DFT results

1. Si: silicon with 1 B added and 2 Si removed, structure 1751ce: PBEsol energy from the start -2.78 eV